{"formula": "hexagonal AgBa2LiP2", "sg": "P-6m2, No. 187", "case": "(11-20) facet, 11.1 Å slab", "xc": "HSE06", "E_vac − E_VBM [eV]": 3.5}